Experiment gives Au (Fm-3m) a density of 19.32 g/cm³ (cast). We ran PBEsol on 4H-Au (P63/mmc) and found that its theoretical density is 18.91 g/cc, its a-axis lattice constant is 2.888 Å and its unit cell dimension c is 9.573 Å. When Li2PtOsO6 (R-3) is calculated with PBE, the density of states within about 0.2 eV of the Fermi energy is 0.427 states/eV per atom. When InSbSe2Te (R3m) (on the lattice of BiSbSe2Te) is calculated with PBEsol+D3, the lowest optical-branch frequency at the BZ center (negative for an imaginary mode) is 47.15 cm^-1. We ran PET-MAD-S 1.6 (machine-learned potential) on a sheet of Ta3NbS8 (+2% biaxial strain in its plane) and found that its strain energy is 9.741 meV per atom and its mean normal membrane stress (tension positive) is 2.365 N/m. When a 2D slab of SnGeBi4Te8 (+2.4% in-plane biaxial strain) is calculated with r2SCAN, the CBM depth below vacuum is 4.58 eV. We ran PBE on Sn2Si3CGe4 (R3m) and found that its heat of formation is 0.28 eV atom⁻¹. In the lab, unstrained ZnS (cubic, F-43m) shows a band gap of 3.68 eV (298 K). When cubic zinc sulfide (applied [001]–[110] shear of +0.75%) is calculated with HSE06, the calculated minimum direct energy gap is 3.445 eV. Measurements on unstrained GaSe (γ, R3m) find a highest zone-centre phonon of 307.4 cm⁻¹ (single crystal, 298 K, A1 mode, Raman scattering). When γ-gallium selenide (R3m) (biaxial ε∥ = +3%, (0001) plane) is calculated with r2SCAN+D3(BJ)-ATM (remark: without LO-TO splitting), the highest phonon wavenumber at q = 0 (without LO–TO splitting) is 298 cm^-1. When Ni3Al (Pm-3m) (on the lattice of Ni3Sb) is calculated with PBEsol (remark: without LO-TO splitting), the highest phonon wavenumber at q = 0 (without LO–TO splitting) is 252 cm^-1. When KCdSb (P4/nmm) (+1.5% uniaxial strain along [110], other dimensions held) is calculated with PBEsol (remark: doubtful), the lowest optical-branch frequency at the BZ center (negative for an imaginary mode) is 35.48 cm^-1. We ran PET-OMat-S (machine-learned potential) on HfTaNb2N4 (C2/m) (-2% uniaxial strain parallel to [100]) and found that its strain energy is 3.125 meV per atom and its uniaxial tensile stress (negative in compression) is -4.426 GPa. When Sn4S5Se3 (P3m1) (biaxial ε∥ = -1.5%, (0001) plane) is calculated with PBE+D3(BJ), the strain energy is 4.834 meV per atom and the average in-plane stress (tensile positive) is -2.188 GPa.